Computed values

DFT-r2SCAN predicts that Mo1 O18 Pb6 W3 in R3 (remark: doubtful) has an electron band mass of 3.34 m_0. HSE06+D3 gives scandium oxide fluoride in Pmmn (remark: doubtful) an electron band mass of 1.73 m_0.